1. Nb4Zn2AgAl6Si3 (space group Pmm2): GGA-PBEsol (remark: doubtful: the cell and its end members may not have kept one structure) ΔH_mix relative to Nb4Zn3Al6Si3 (Pmm2) and Nb4Ag3Al6Si3 (Pmm2) 24.34 meV atom⁻¹